First-principles data

With DFT-PBEsol, we obtain for FeMnBi₃Sb₃O₁₄ in R3̄m, rhombohedral (remark: not the ground state) a magnetic moment of 0.41 μB per atom.